Zr/1T-HfS₂ monolayer with one upper-face S monovacancy (one Zr atom, no substrate) / HSE06+rVV10 on r²SCAN+rVV10 geometries (remark: not checked against measurements; may not be converged; from below, a trap on the path costs more to leave) / activation energy for passing through the sheet from above, starting from the landing site 2.61 eV / activation energy for passing through the sheet from below, starting from the landing site 3.10 eV
one Zr atom on free-standing pristine monolayer 1T-PtS2 / r²SCAN+rVV10 (remark: not checked against measurements; may not be converged; a trap on the path costs more to leave) / barrier to cross the sheet from its landing position 0.45 eV
one V atom on free-standing monolayer 1H-TaS2 with O in place of one S of the upper face / rev-vdW-DF2 (remark: not checked against measurements) / activation energy for passing through the sheet from above, starting from the landing site 2.71 eV / activation energy for passing through the sheet from below, starting from the landing site 2.50 eV
Ta adatom on a free-standing 1H-MoSe₂ monolayer with two neighbouring V_Se2 column vacancies, top and bottom Se missing in each / r²SCAN+rVV10 (remark: not checked against measurements; a trap on the path costs more to leave; leaving the opening costs more) / barrier to cross the sheet from its landing position 0.44 eV